Computed values

## amorphous InGaZnO4, O atom (bonded to 2 Ga and 1 Zn; 3.81 Å from the defect) at interstitial H (charge -1; as H on metal; nearest metals In at 1.9 Å, In at 2.2 Å, Ga at 2.6 Å, Ga at 2.6 Å and Zn at 2.8 Å)
LAK on r2SCAN geometries results
remark: such values missed their lab check; a learned potential made the glass; usually not the lowest form at this charge
C_Q(¹⁷O): 4.77 MHz